Calculated properties

PBEsol run on Y2Lu2As2SbBi in P2/m finished: volume per atom = 25.7 Å^3/atom
LDA run on Ir₂YP₂, (100) slab, thickness: approx. 8 Å, indexing: ordered cell finished: DOS near EF (about ±0.2 eV) = 0.500 states/eV per atom